DFT results

Al₅GaAs₆ (101̄0) surface (space group P31m, no. 157), 18.2 Å thick layer; AM05 (remark: doubtful: it includes the strain energy of another functional's geometry); specific surface energy: 0.71 J m⁻²
WC-type VN (112̄0) surface, 8.2 Å thick layer; PET-OMAD-S (machine-learned potential); specific surface energy: 3.39 J m⁻²
B2 CoFe (space group Pm-3m), (110) surface, 12.1 Å film; revPBE (remark: doubtful: it includes the strain energy of another functional's geometry); specific surface energy: 2.44 J m⁻²
Sc₂TaNbO₈ (001) surface (space group Immm, no. 71), 3.4 Å thick layer; PBEsol; specific surface energy: 0.98 J m⁻²
TiGe₂O₆ (001) surface (space group C2, no. 5), 5.8 Å thick layer; PBEsol; specific surface energy: 1.47 J m⁻²
Y₂Sc₂InN₅ (100) surface (space group C2/m, no. 12), 9.5 Å thick layer; PBEsol; specific surface energy: 3.06 J m⁻²
NbSiC₂ (112̄0) surface (space group P6₃mc, no. 186), 6.4 Å thick layer; PBE; specific surface energy: 1.67 J m⁻²
NiCuAl₂ (110) surface (space group P4/mmm, no. 123), 8.2 Å thick layer; MACE-MPA-0 (machine-learned potential); specific surface energy: 1.23 J m⁻²